Compound, Symmetry, System, Functional, Remark, Result
Au4Al3, "I4/mmm, tetragonal", -, PBEsol + SOC, -, superconducting temperature at other mu star (0.10) 0.00 K; superconducting temperature at other mu star (0.16) 0.00 K
MgZrWO6, "P42nm, tetragonal", -, DFT (r2SCAN), signs depend on the cell's orientation, ions' part of the Pockels coefficient (r33) -7.55 pm/V; ions' part of the Pockels coefficient (r51) 2.13 pm/V; ions' part of the Pockels coefficient (r13) 1.94 pm/V
La3VO6, "Cmc21, orthorhombic", -, r²SCAN+U, -, mean on site force constant (La) 192 N/m; mean on site force constant (V) 323 N/m; mean on site force constant (O) 134 N/m
LiMoO2(PO4), "P21/c, monoclinic", -, DFT (r2SCAN), -, isochoric specific heat at 298 K 0.653 J/(g K)
Cu2ZnSnS4, "P-42c, tetragonal", -, HSE06 + SOC, -, undoped conductivity over relaxation time (900 K) 0.0023 ×10¹⁸ per Ω m s
La3AlSe6, Cmc21, -, r²SCAN+rVV10 and r²SCAN, -, strongest infrared line 362 cm-1; strongest infrared line's intensity 429 km/mol; total infrared intensity 3065 km/mol; highest polar longitudinal frequency 381 cm-1
MgTiN2, "Pnma, orthorhombic", at 300 K, DFT (r2SCAN), -, lattice thermal conductivity (a) 14 W/(m K); lattice thermal conductivity (b) 36 W/(m K); lattice thermal conductivity (c) 14 W/(m K)
BaAlGeF, "P4/nmm, tetragonal", at 600 K, DFT (r2SCAN), -, frequency below which heat is carried (50%) 61 cm-1; frequency below which heat is carried (90%) 219 cm-1